DFT results

Q: What does PBEsol give for CsAgC2 in P4/mmm (remark: doubtful)?
A: The directional harmonic mean hole mass ⟨1/mh*⟩⁻¹ is 0.820 m_e.

Task: estimate the PET-OMat-S (machine-learned potential) result for B5N3PAs in Imm2 (6 GPa).
Answer: volume per atom 8.2 Å^3/atom

Task: estimate the EAM (force field) result for L12 NiAu3.
Answer: volume per atom 15.6 Å^3/atom

Q: What does WC give for PdIn3Zn4 in P4/mmm?
A: The average DOS within approximately ±0.2 eV of the Fermi level is 0.328 states/eV per atom.